First-principles data

r2SCAN predicts that BaO₃Pb₂ (space group R3̄m) has an average volume per atom of 24 Å³/atom.